DFT results

[PET-OMat-S (machine-learned potential)] Ni2CoFeMn4 (space group Pmmm, #47), superlattice with a 1 + 1 repeat: bulk modulus = 146 GPa
[HSE06] Ga2AuRe (space group Pmma, #51) (remark: doubtful: it includes the strain energy of another functional's geometry): formation energy = 0.07 eV/atom
[LDA] Pd2Ti (space group I4/mmm, #139): computed band gap = 0.00 eV
[TM] IrRh3 (space group P6_3/mmc, #194) (remark: doubtful: it includes the strain energy of another functional's geometry): formation energy = 0.05 eV/atom
[PBEsol] Ti6GeSb (space group C2/m, #12), superlattice with a 2 + 2 repeat: formation energy = -0.44 eV/atom
[SevenNet-0 (machine-learned potential)] BaEuCu2Se2F2 (space group P4mm), 1 + 1 superlattice: elastic Debye temperature = 218.7 K
[PET-MAD-S 1.6 (machine-learned potential)] PtV2Nb2 (space group P2/m, #10), superlattice with a 1 + 1 repeat: formation energy = -0.20 eV/atom
[SevenNet-l3i5 (machine-learned potential)] CdHgOTe (space group I212121), 1 + 1 superlattice (remark: doubtful: it relaxed to a cell whose proportions differ from the given one's by over 8%): bulk modulus = 60 GPa
[PET-MAD-S 1.6 (machine-learned potential)] PtAu5 (space group P4/mmm): volume = 17.4 Å³/atom
[TM] Fe6WMo (space group C2/m, #12), superlattice with a 2 + 2 repeat: magnetic moment = 1.45 μB/atom
[PBEsol] PtCo4Mo (space group F-43m, #216): density of states within about 0.4 eV of the Fermi level = 1.461 states/eV per atom, spin polarisation near the Fermi level = -44.66 %, largest spin moment on one atom = 0.814 μB
[PET-OMat-S (machine-learned potential)] Sc4Hf2TlIn (space group P4/mmm), 1 + 1 superlattice: shear modulus (Hill average) = 40.41 GPa, Young's modulus (Hill average) = 101.4 GPa, elastic constant C11 = 123.5 GPa, elastic constant C12 = 29.43 GPa, elastic constant C13 = 55.09 GPa, elastic constant C33 = 93.19 GPa
[rev-vdW-DF2] ZrSeHI, two-dimensional (2D) nanosheet, bilayer, 0° twist, Se atop Zr: binding energy of the two layers = 0.302 J/m²
[SevenNet-0 (machine-learned potential)] LuScCu2Si2 (space group P-3m1), 1 + 1 superlattice: shear modulus (Hill average) = 35.05 GPa, Young's modulus (Hill average) = 93.36 GPa, highest zone-centre vibration of the computed cell = 295.8 cm⁻¹, Poisson's ratio (Hill average) = 0.332, longitudinal speed of sound in a polycrystal = 4.561 km/s, transverse speed of sound in a polycrystal = 2.288 km/s
[TPSSh] La2S3 (space group P2_1/m, #11): median energy of the optical transitions = 5.874 eV
[PBEsol+DMFT] ZnRuMg (space group Amm2, #38): largest lasting moment of a d shell in the paramagnet = 0.316 μB, largest instantaneous moment of a d shell = 1.414 μB, mass enhancement of the quasiparticles = 1.354
[HSE06+D3] AlGaSeS, two-dimensional (2D) nanosheet: computed smallest direct gap = 3.487 eV
[PBEsol] ZnCoFeSi (space group P4/mmm, #123), superlattice with a 1 + 1 repeat: density of states within about 0.4 eV of the Fermi level = 0.977 states/eV per atom
[LDA] KHSO3 (space group P-1, #2) (remark: doubtful: it includes the strain energy of another functional's geometry): formation energy = -1.78 eV/atom
[SevenNet-0 (machine-learned potential)] BaCaAg4 (space group Pmmm), 1 + 1 superlattice: bulk modulus = 40 GPa
[MACE-MPA-0 (machine-learned potential)] Ga2AuCuTa8 (space group P42_12, #90), superlattice with a 2 + 2 repeat: volume = 17.0 Å³/atom
[SG4] AuAg (space group P4/nmm, #129), superlattice with a 2 + 2 repeat: density of states within about 0.4 eV of the Fermi level = 0.277 states/eV per atom
[PBEsol] Mo2AsP (space group Pmm2, #25), superlattice with a 2 + 2 repeat: volume = 15.0 Å³/atom
[WC] TiGeO4 (space group I4_1/amd, #141) (remark: doubtful: it includes the strain energy of another functional's geometry): formation energy = -2.23 eV/atom